Simulation summary

1. gaseous [MoI5]2: PBE0-D3(BJ) (remark: a ground state's spin is unsure) shortest Mo–I bond distance between the central atom and a ligand 2.599 Å, maximum Mo-I distance between the central atom and its ligands 2.851 Å, IAO partial charge of the central Mo atom 0.65 e, atoms-in-molecules (AIM) charge of the central Mo atom 1.34 e, M–M distance, where M is the central atom 4.439 Å